Computed values

An H atom (neighbours Ga at 1.54 Å (which has 3 O); nearest O at 2.86 and 2.86 Å) at an O vacancy holding one H (charge -1; as H on metal; the missing O was bonded to 3 In and 1 Ga; nearest metals Ga at 1.9 Å, In at 2.6 Å, In at 2.7 Å, In at 3.1 Å and Ga at 3.2 Å) in amorphous InGaZnO4 of low density (5.53 g/cm³) was studied in HSE06 on r2SCAN geometries (remark: such values missed their lab check, which had only other elements; a learned potential made the glass; metals trap two of the electrons, and in HSE06 such forms are almost never as stable as charge +1; includes a lasting rearrangement of the glass), where its C_Q (e²qQ/h) of ²H equals 0.078 MHz and its quadrupolar asymmetry parameter η_Q equals 0.03.